Computed values

When the gas-phase metathesis (C5H5)2WH2 + SiCl4 → (C5H5)2WHCl + SiHCl3 is calculated with transition-state theory with Eckart tunneling on PW6B95-D3(BJ)//ωB97X-D3(BJ) (remark: not checked against measurements), the log10 k at 100 °C (high-pressure limit, k in cm³ molecule⁻¹ s⁻¹) is -33.9, the log10 k at 200 °C (high-pressure limit, k in cm³ molecule⁻¹ s⁻¹) is -29.9, the log10 k at 300 °C (high-pressure limit, k in cm³ molecule⁻¹ s⁻¹) is -27.3 and the log10 k at 400 °C (high-pressure limit, k in cm³ molecule⁻¹ s⁻¹) is -25.5. We ran transition-state theory with Eckart tunneling on r2SCAN-D4//ωB97X-D3(BJ) on the gas-phase ligand exchange Ti(N(CH3)2)3Cp + SiH2Cl2 → Ti(N(CH3)2)2CpCl + SiH2ClN(CH3)2 (remark: not checked against measurements) and found that its log10 k at 100 °C (high-pressure limit, k in cm³ molecule⁻¹ s⁻¹) is -22.3, its log10 k at 200 °C (high-pressure limit, k in cm³ molecule⁻¹ s⁻¹) is -21.3, its log10 k at 300 °C (high-pressure limit, k in cm³ molecule⁻¹ s⁻¹) is -20.6 and its log10 k at 400 °C (high-pressure limit, k in cm³ molecule⁻¹ s⁻¹) is -20.1. When the gas-phase protolysis Co(EtCp)2 + N2H4 → Co(NH2NH)(EtCp) + EtCpH (EtCpH: 1-ethylcyclopentadiene) is calculated with transition-state theory with Eckart tunneling on PW6B95-D3(BJ)//ωB97X-D3(BJ) (remark: the same calculation in ωB97M-V missed its lab check on rates), the log10 k at 100 °C (high-pressure limit, k in cm³ molecule⁻¹ s⁻¹) is -32.9, the log10 k at 200 °C (high-pressure limit, k in cm³ molecule⁻¹ s⁻¹) is -29.1, the log10 k at 300 °C (high-pressure limit, k in cm³ molecule⁻¹ s⁻¹) is -26.6 and the log10 k at 400 °C (high-pressure limit, k in cm³ molecule⁻¹ s⁻¹) is -24.8. When Ru(CH2CHCH2)2 + CH3OH → RuH(CH2CHCH2)2(CH3O) (gas phase, oxidative addition) is calculated with transition-state theory with Eckart tunneling on PW6B95-D3(BJ)//ωB97X-D3(BJ) (remark: the same calculation in ωB97M-V missed its lab check on rates; may be far slower at low pressure), the log10 k at 100 °C (high-pressure limit, k in cm³ molecule⁻¹ s⁻¹) is -19.5, the log10 k at 200 °C (high-pressure limit, k in cm³ molecule⁻¹ s⁻¹) is -18.5, the log10 k at 300 °C (high-pressure limit, k in cm³ molecule⁻¹ s⁻¹) is -17.8 and the log10 k at 400 °C (high-pressure limit, k in cm³ molecule⁻¹ s⁻¹) is -17.2. We ran transition-state theory with Eckart tunneling on PBE0-D3(BJ)//ωB97X-D3(BJ) on the protolysis MoOF4 + CH3CH(CH3)OH → MoO(CH3CH(CH3)O)F3 + HF (gas phase) (remark: the same calculation in ωB97M-V missed its lab check on rates) and found that its log10 k at 100 °C (high-pressure limit, k in cm³ molecule⁻¹ s⁻¹) is -15.3, its log10 k at 200 °C (high-pressure limit, k in cm³ molecule⁻¹ s⁻¹) is -15.2, its log10 k at 300 °C (high-pressure limit, k in cm³ molecule⁻¹ s⁻¹) is -15.2 and its log10 k at 400 °C (high-pressure limit, k in cm³ molecule⁻¹ s⁻¹) is -15.1. We ran transition-state theory with Eckart tunneling on PBE0-D3(BJ)//ωB97X-D3(BJ) on the gas-phase abstraction Si(CH3)3(N(CH3)2) + CF3 → Si(CH2)(CH3)2(N(CH3)2) + CHF3 and found that its log10 k at 100 °C (high-pressure limit, k in cm³ molecule⁻¹ s⁻¹) is -16.7, its log10 k at 200 °C (high-pressure limit, k in cm³ molecule⁻¹ s⁻¹) is -16.3, its log10 k at 300 °C (high-pressure limit, k in cm³ molecule⁻¹ s⁻¹) is -16.0 and its log10 k at 400 °C (high-pressure limit, k in cm³ molecule⁻¹ s⁻¹) is -15.7. We ran transition-state theory with Eckart tunneling on PW6B95-D3(BJ)//ωB97X-D3(BJ) on the gas-phase protolysis BBr3 + (CH3)2NNH2 → BBr2NHN(CH3)2 + HBr (remark: the same calculation in ωB97M-V missed its lab check on rates; overstated, as the saddle lies below the reactants) and found that its log10 k at 100 °C (high-pressure limit, k in cm³ molecule⁻¹ s⁻¹) is -14.9, its log10 k at 200 °C (high-pressure limit, k in cm³ molecule⁻¹ s⁻¹) is -15.0, its log10 k at 300 °C (high-pressure limit, k in cm³ molecule⁻¹ s⁻¹) is -15.0 and its log10 k at 400 °C (high-pressure limit, k in cm³ molecule⁻¹ s⁻¹) is -15.1. When the gas-phase silylation W((CH3)3CN)2(N(CH3)2)2 + Si2H6 → W((CH3)3CN)2(N(CH3)2)(SiH3) + SiH3N(CH3)2 is calculated with transition-state theory with Eckart tunneling on PBE0-D3(BJ)//ωB97X-D3(BJ) (remark: not checked against measurements), the log10 k at 100 °C (high-pressure limit, k in cm³ molecule⁻¹ s⁻¹) is -27.2, the log10 k at 200 °C (high-pressure limit, k in cm³ molecule⁻¹ s⁻¹) is -25.0, the log10 k at 300 °C (high-pressure limit, k in cm³ molecule⁻¹ s⁻¹) is -23.5 and the log10 k at 400 °C (high-pressure limit, k in cm³ molecule⁻¹ s⁻¹) is -22.5. When the gas-phase abstraction Nb((CH3)3CN)(N(CH3)2)3 + OH → Nb(CH3C(CH2)(CH3)N)(N(CH3)2)3 + H2O is calculated with transition-state theory with Eckart tunneling on PW6B95-D3(BJ)//ωB97X-D3(BJ) (remark: not checked against measurements; overstated, as the saddle lies below the reactants; the pair may be trapped as a complex), the log10 k at 100 °C (high-pressure limit, k in cm³ molecule⁻¹ s⁻¹) is -11.3, the log10 k at 200 °C (high-pressure limit, k in cm³ molecule⁻¹ s⁻¹) is -11.7, the log10 k at 300 °C (high-pressure limit, k in cm³ molecule⁻¹ s⁻¹) is -11.9 and the log10 k at 400 °C (high-pressure limit, k in cm³ molecule⁻¹ s⁻¹) is -12.0. When the gas-phase ligand exchange Cu(dmap)2 + AlCl3 → Cu(dmap)Cl + Al(dmap)Cl2 (dmap: 1-dimethylamino-2-propoxide) is calculated with transition-state theory with Eckart tunneling on ωB97M-V//ωB97X-D3(BJ) (remark: not checked against measurements; in ωB97M-V at 300 °C it's limited by collisions, so only an upper bound; overstated, as the saddle lies below the reactants; the pair may be trapped as a complex), the log10 k at 100 °C (high-pressure limit, k in cm³ molecule⁻¹ s⁻¹) is -9.6, the log10 k at 200 °C (high-pressure limit, k in cm³ molecule⁻¹ s⁻¹) is -9.6, the log10 k at 300 °C (high-pressure limit, k in cm³ molecule⁻¹ s⁻¹) is -9.5 and the log10 k at 400 °C (high-pressure limit, k in cm³ molecule⁻¹ s⁻¹) is -9.5. When the metathesis reaction SiHF3 + SiH4 → SiH2F2 + SiH3F in the gas phase is calculated with transition-state theory with Eckart tunneling on PBE0-D3(BJ)//ωB97X-D3(BJ) (remark: not checked against measurements), the log10 k at 100 °C (high-pressure limit, k in cm³ molecule⁻¹ s⁻¹) is -36.6, the log10 k at 200 °C (high-pressure limit, k in cm³ molecule⁻¹ s⁻¹) is -31.6, the log10 k at 300 °C (high-pressure limit, k in cm³ molecule⁻¹ s⁻¹) is -28.2 and the log10 k at 400 °C (high-pressure limit, k in cm³ molecule⁻¹ s⁻¹) is -25.9. We ran transition-state theory with Eckart tunneling on ωB97M-V//ωB97X-D3(BJ) on the gas-phase protolysis TaH3Cp2 + HCl → TaH3CpCl + CpH (remark: this method missed its lab check on rates) and found that its log10 k at 100 °C (high-pressure limit, k in cm³ molecule⁻¹ s⁻¹) is -36.4, its log10 k at 200 °C (high-pressure limit, k in cm³ molecule⁻¹ s⁻¹) is -31.4, its log10 k at 300 °C (high-pressure limit, k in cm³ molecule⁻¹ s⁻¹) is -28.1 and its log10 k at 400 °C (high-pressure limit, k in cm³ molecule⁻¹ s⁻¹) is -25.8. When the protonolysis reaction B(CH3)2(OH)(g) + H2O(g) → B(CH3)(OH)2(g) + CH4(g) is calculated with transition-state theory with Eckart tunneling on r2SCAN-D4//ωB97X-D3(BJ) (remark: the same calculation in ωB97M-V missed its lab check on rates), the log10 k at 100 °C (high-pressure limit, k in cm³ molecule⁻¹ s⁻¹) is -28.5, the log10 k at 200 °C (high-pressure limit, k in cm³ molecule⁻¹ s⁻¹) is -25.4, the log10 k at 300 °C (high-pressure limit, k in cm³ molecule⁻¹ s⁻¹) is -23.3 and the log10 k at 400 °C (high-pressure limit, k in cm³ molecule⁻¹ s⁻¹) is -21.8. We ran transition-state theory with Eckart tunneling on PW6B95-D3(BJ)//ωB97X-D3(BJ) on the gas-phase oxidative addition Ir(Me-amd)(CO)2 + CH3OH → IrH(Me-amd)(CH3O)(CO)2 (Me-amd: N,N'-dimethylacetamidinate) (remark: the same calculation in ωB97M-V missed its lab check on rates; may be far slower at low pressure) and found that its log10 k at 100 °C (high-pressure limit, k in cm³ molecule⁻¹ s⁻¹) is -37.0, its log10 k at 200 °C (high-pressure limit, k in cm³ molecule⁻¹ s⁻¹) is -32.4, its log10 k at 300 °C (high-pressure limit, k in cm³ molecule⁻¹ s⁻¹) is -29.3 and its log10 k at 400 °C (high-pressure limit, k in cm³ molecule⁻¹ s⁻¹) is -27.1. When the gas-phase protolysis Pt(CH3)2(cod) + (CH3)2NNH2 → Pt(CH3N(CH3)NH)(CH3)(cod) + CH4 (cod: 1,5-cyclooctadiene) is calculated with transition-state theory with Eckart tunneling on r2SCAN-D4//ωB97X-D3(BJ) (remark: the same calculation in ωB97M-V missed its lab check on rates), the log10 k at 100 °C (high-pressure limit, k in cm³ molecule⁻¹ s⁻¹) is -32.6, the log10 k at 200 °C (high-pressure limit, k in cm³ molecule⁻¹ s⁻¹) is -29.4, the log10 k at 300 °C (high-pressure limit, k in cm³ molecule⁻¹ s⁻¹) is -27.1 and the log10 k at 400 °C (high-pressure limit, k in cm³ molecule⁻¹ s⁻¹) is -25.5. We ran transition-state theory with Eckart tunneling on CCSD(T)//ωB97X-D3(BJ) on the protonolysis reaction MoBr4(g) + HCl(g) → MoBr3Cl(g) + HBr(g) (remark: the same calculation in ωB97M-V missed its lab check on rates; part of the path wasn't followed, so the barrier may be higher; its basis overbinds saddles with such heavy atoms, so the barrier is probably too low) and found that its log10 k at 100 °C (high-pressure limit, k in cm³ molecule⁻¹ s⁻¹) is -21.0, its log10 k at 200 °C (high-pressure limit, k in cm³ molecule⁻¹ s⁻¹) is -19.1, its log10 k at 300 °C (high-pressure limit, k in cm³ molecule⁻¹ s⁻¹) is -17.8 and its log10 k at 400 °C (high-pressure limit, k in cm³ molecule⁻¹ s⁻¹) is -16.9. We ran transition-state theory with Eckart tunneling on r2SCAN-D4//ωB97X-D3(BJ) on the gas-phase ligand exchange GeCl4 + In(CH3)3 → GeCl3CH3 + In(CH3)2Cl (remark: not checked against measurements) and found that its log10 k at 100 °C (high-pressure limit, k in cm³ molecule⁻¹ s⁻¹) is -24.3, its log10 k at 200 °C (high-pressure limit, k in cm³ molecule⁻¹ s⁻¹) is -22.4, its log10 k at 300 °C (high-pressure limit, k in cm³ molecule⁻¹ s⁻¹) is -21.2 and its log10 k at 400 °C (high-pressure limit, k in cm³ molecule⁻¹ s⁻¹) is -20.3. We ran transition-state theory with Eckart tunneling on ωB97M-V//ωB97X-D3(BJ) on the gas-phase abstraction reaction of Br atoms with Ga(C2H5)3 to give Ga(CH3CH)(C2H5)2 and HBr (remark: a lower saddle may exist; the pair may be trapped as a complex) and found that its log10 k at 100 °C (high-pressure limit, k in cm³ molecule⁻¹ s⁻¹) is -13.9, its log10 k at 200 °C (high-pressure limit, k in cm³ molecule⁻¹ s⁻¹) is -13.2, its log10 k at 300 °C (high-pressure limit, k in cm³ molecule⁻¹ s⁻¹) is -12.8 and its log10 k at 400 °C (high-pressure limit, k in cm³ molecule⁻¹ s⁻¹) is -12.4. When the gas-phase ligand exchange Ir(cod)Cp + Al(CH3)3 → Ir(CH3)(cod) + Al(CH3)2Cp (cod: 1,5-cyclooctadiene) is calculated with transition-state theory with Eckart tunneling on r2SCAN-D4//ωB97X-D3(BJ) (remark: not checked against measurements; in ωB97M-V at 300 °C it's limited by the products' separation, so only an upper bound; part of the path wasn't followed, so the barrier may be higher), the log10 k at 100 °C (high-pressure limit, k in cm³ molecule⁻¹ s⁻¹) is -30.6, the log10 k at 200 °C (high-pressure limit, k in cm³ molecule⁻¹ s⁻¹) is -25.9, the log10 k at 300 °C (high-pressure limit, k in cm³ molecule⁻¹ s⁻¹) is -22.8 and the log10 k at 400 °C (high-pressure limit, k in cm³ molecule⁻¹ s⁻¹) is -20.6. We ran transition-state theory with Eckart tunneling on CCSD(T)//ωB97X-D3(BJ) on the protonolysis reaction GeH4(g) + H2O2(g) → GeH3OOH(g) + H2(g) (remark: the same calculation in ωB97M-V missed its lab check on rates; its basis overbinds saddles with such heavy atoms, so the barrier is probably too low) and found that its log10 k at 100 °C (high-pressure limit, k in cm³ molecule⁻¹ s⁻¹) is -38.6, its log10 k at 200 °C (high-pressure limit, k in cm³ molecule⁻¹ s⁻¹) is -33.1, its log10 k at 300 °C (high-pressure limit, k in cm³ molecule⁻¹ s⁻¹) is -29.5 and its log10 k at 400 °C (high-pressure limit, k in cm³ molecule⁻¹ s⁻¹) is -26.9. We ran transition-state theory with Eckart tunneling on PBE0-D3(BJ)//ωB97X-D3(BJ) (ωB97X-V for some structures) on the protonolysis reaction ReCl5(g) + HI(g) → ReCl4I(g) + HCl(g) (remark: the same calculation in ωB97M-V missed its lab check on rates; strong spin-orbit coupling is left out) and found that its log10 k at 100 °C (high-pressure limit, k in cm³ molecule⁻¹ s⁻¹) is -14.3, its log10 k at 200 °C (high-pressure limit, k in cm³ molecule⁻¹ s⁻¹) is -14.0, its log10 k at 300 °C (high-pressure limit, k in cm³ molecule⁻¹ s⁻¹) is -13.8 and its log10 k at 400 °C (high-pressure limit, k in cm³ molecule⁻¹ s⁻¹) is -13.6. When the gas-phase reaction Mo((CH3)3CN)2(N(CH3)2)2 + N2H4 ⟶ Mo((CH3)3CNH)((CH3)3CN)(N(CH3)2)2(NH2NH), an addition is calculated with transition-state theory with Eckart tunneling on ωB97M-V//ωB97X-D3(BJ) (remark: not checked against measurements; may be far slower at low pressure), the log10 k at 100 °C (high-pressure limit, k in cm³ molecule⁻¹ s⁻¹) is -29.7, the log10 k at 200 °C (high-pressure limit, k in cm³ molecule⁻¹ s⁻¹) is -26.9, the log10 k at 300 °C (high-pressure limit, k in cm³ molecule⁻¹ s⁻¹) is -25.0 and the log10 k at 400 °C (high-pressure limit, k in cm³ molecule⁻¹ s⁻¹) is -23.5. When the gas-phase protolysis Ni(EtCp)2 + CH3OH → Ni(CH3O)(EtCp) + EtCpH (EtCpH: 1-ethylcyclopentadiene) is calculated with transition-state theory with Eckart tunneling on PW6B95-D3(BJ)//ωB97X-D3(BJ) (remark: the same calculation in ωB97M-V missed its lab check on rates), the log10 k at 100 °C (high-pressure limit, k in cm³ molecule⁻¹ s⁻¹) is -28.0, the log10 k at 200 °C (high-pressure limit, k in cm³ molecule⁻¹ s⁻¹) is -25.2, the log10 k at 300 °C (high-pressure limit, k in cm³ molecule⁻¹ s⁻¹) is -23.4 and the log10 k at 400 °C (high-pressure limit, k in cm³ molecule⁻¹ s⁻¹) is -22.1. When the protonolysis reaction GeCl4(g) + CH3SH(g) → GeCl3SCH3(g) + HCl(g) is calculated with transition-state theory with Eckart tunneling on PW6B95-D3(BJ)//ωB97X-D3(BJ) (remark: the same calculation in ωB97M-V missed its lab check on rates), the log10 k at 100 °C (high-pressure limit, k in cm³ molecule⁻¹ s⁻¹) is -27.0, the log10 k at 200 °C (high-pressure limit, k in cm³ molecule⁻¹ s⁻¹) is -24.2, the log10 k at 300 °C (high-pressure limit, k in cm³ molecule⁻¹ s⁻¹) is -22.4 and the log10 k at 400 °C (high-pressure limit, k in cm³ molecule⁻¹ s⁻¹) is -21.1.